Calculated properties

formula  space group  case  method  remark  result
YZr2N3  P-3m1, No. 164  Sn at the Zr position (Sn_Zr), 1/8 substitution  N12  -  density of states within about 0.4 eV of the Fermi level 0.312 states/eV per atom
CaRh6As4  P-6m2, No. 187  neutral interstitial H atom (H_i), simulation box of 33 atoms  rev-vdW-DF2  -  density of states within about 0.4 eV of the Fermi level 0.476 states/eV per atom
CaPd12Sn3  P4/mmm, No. 123  Au at the Pd position (Au_Pd) (site 2 of 5), x_Au = 8.33%  rev-vdW-DF2  -  density of states within about 0.4 eV of the Fermi level 0.391 states/eV per atom
CuIn  P63/mmc, No. 194  Ge at the In position (Ge_In), 1/12 substitution  N12  doubtful: the cells may differ in a second way, such as a distortion that only some of them made, so their differences needn't come from the stated change  density of states within about 0.4 eV of the Fermi level 0.327 states/eV per atom
Hf2Ni4ZnAl  P-3m1, No. 164  Pb at the Al position (Pb_Al), 1/4 substitution  MS1  -  density of states within about 0.4 eV of the Fermi level 0.577 states/eV per atom
full-Heusler MnCo2Al  -  Ir at the Co position (Ir_Co), 1/16 substitution  HSE06  -  density of states within about 0.4 eV of the Fermi level 0.402 states/eV per atom; spin polarisation near the Fermi level -23.26 %; net spin moment of the cell 41.81 μB; largest spin moment on one atom 3.511 μB
Ti3Nb2Al2C3  R-3m, No. 166  -  HSE12s  -  density of states within about 0.4 eV of the Fermi level 0.278 states/eV per atom
TiVRh2  P4/mmm, No. 123  -  PBEsol  -  density of states within about 0.4 eV of the Fermi level 1.246 states/eV per atom; energy of mixing from TiRh and VRh in the P4/mmm structure 43.60 meV/atom
D019 MoIr3  -  Ti at the Ir position (Ti_Ir), 1/18 substitution  PBEsol  -  density of states within about 0.4 eV of the Fermi level 0.685 states/eV per atom
BaLaMn2S5  P4/mmm  -  HSE06  not the ground state  density of states within about 0.4 eV of the Fermi level 0.129 states/eV per atom; spin polarisation near the Fermi level 97.53 %; largest spin moment on one atom 4.217 μB
MgLa2Cu4Si3  C222, No. 21  -  r2SCAN  -  density of states within about 0.4 eV of the Fermi level 0.432 states/eV per atom
La5Ir2Sb  Fmmm  neutral La vacancy (3-fold site), 32-atom cell  rev-vdW-DF2  -  density of states within about 0.4 eV of the Fermi level 0.901 states/eV per atom
A15 V3Ge  Pm-3n, No. 223  Cu at the vanadium position (Cu_V), 1/24 substitution  r2SCAN  -  density of states within about 0.4 eV of the Fermi level 0.978 states/eV per atom
B2 TiRu  Pm-3m  Al substituting for Ru, 1 in 16  PBEsol  -  density of states within about 0.4 eV of the Fermi level 0.361 states/eV per atom
Ru7CoAl8  Cmmm  -  vdW-DF-C09  -  density of states within about 0.4 eV of the Fermi level 0.749 states/eV per atom
Ag3Mn3VSe8  R-3m, No. 166  -  r2SCAN  -  density of states within about 0.4 eV of the Fermi level 0.376 states/eV per atom; spin polarisation near the Fermi level 91.05 %; largest spin moment on one atom 4.041 μB
Ca2Pt2Ga  P-1, No. 2  Al at the Ga position (Al_Ga), 1/6 substitution  HSEsol  -  density of states within about 0.4 eV of the Fermi level 0.273 states/eV per atom
delafossite PdCoO2  R-3m, No. 166  Ca at the Co position (Ca_Co), 1/7 substitution  r2SCAN  doubtful  density of states within about 0.4 eV of the Fermi level 0.353 states/eV per atom
La2CuZn4Ga3  P-4m2, No. 115  neutral interstitial H atom (H_i), simulation box of 30 atoms  SCAN+rVV10  -  density of states within about 0.4 eV of the Fermi level 0.369 states/eV per atom
Zr4Pd2Bi3Sb3  Fmm2, No. 42  -  r2SCAN  -  density of states within about 0.4 eV of the Fermi level 0.526 states/eV per atom
Ca3LaTi4O12  Pm, No. 6  -  r²SCAN+D3(BJ)-ATM  -  density of states within about 0.4 eV of the Fermi level 0.211 states/eV per atom
Sc2HfZn6  P6/mmm, No. 191  neutral Zn vacancy (V_Zn), simulation box of 27 atoms  HISS  -  density of states within about 0.4 eV of the Fermi level 0.490 states/eV per atom
ZrTiSeTe3  Pm, No. 6  In at the Ti position (In_Ti), 1/4 substitution  r2SCAN  -  density of states within about 0.4 eV of the Fermi level 0.281 states/eV per atom
PtNi6Ge  P-6m2  -  HSE06  doubtful: the cells may be in different spin or electronic states, so their differences needn't come from the stated change  density of states within about 0.4 eV of the Fermi level 0.409 states/eV per atom; spin polarisation near the Fermi level -37.38 %; largest spin moment on one atom 0.773 μB